Simulation summary

Calculations on an O atom (bonded to 2 In, 1 Ga and 1 Zn; 3.05 Å from the defect) at an O vacancy (charge +2; the missing O was bonded to 4 In; nearest metals In at 2.0 Å, In at 2.6 Å, In at 2.6 Å, In at 2.7 Å and In at 3.6 Å) in amorphous multicomponent oxide with In, Ga and Zn cations in a mole ratio of 4:1:1 with r²SCAN (remark: such values missed their lab check; a learned potential made the glass; includes a lasting rearrangement of the glass) yield an electric quadrupole coupling constant C_Q of the O-17 nucleus of 2.93 MHz and a η (EFG) of 0.70.
Calculations on an interstitial copper atom in bixbyite La<sub>2</sub>O<sub>3</sub> with HSE yield a minimum Cu–O interatomic distance in charge state +3 of 1.87 Å, a minimum Cu–O interatomic distance in charge state +2 of 1.85 Å, a minimum Cu–O interatomic distance in charge state +1 of 1.95 Å and a minimum Cu–O interatomic distance in charge state -1 of 2.69 Å.